Calculated properties

Task: estimate the r2SCAN with semicore states result for an O atom (bonded to 3 In and 1 Ga at 2.11 to 2.17 Å) in amorphous InGaZnO4 generated with a cooling rate of 270 K/ps (pristine, quenched model 4) (remark: such values missed their lab check; a learned potential made the glass).
Answer: ¹⁷O NMR quadrupolar coupling parameter C_Q -1.40 MHz